r2SCAN run on Fe5Te8 (C2/m), on the lattice of V5Te8 finished: net magnetic moment μ = 0.9 Bohr magnetons per atom
PBEsol run on monoclinic TiCo₅ (#8), under biaxial strain of +0.75% in the (010) plane finished: net magnetic moment μ = 0.9 Bohr magnetons per atom
r2SCAN run on orthorhombic Hf₃Co₂Zr₂Si₅ (#25), at the lattice parameters of Hf₃Co₂Pt₂Si₅ finished: net magnetic moment μ = 0.2 Bohr magnetons per atom
OFR2 run on tetragonal TaMnIr₂ (#123), ferromagnetic alignment (remark: doubtful) finished: net magnetic moment μ = 0.5 Bohr magnetons per atom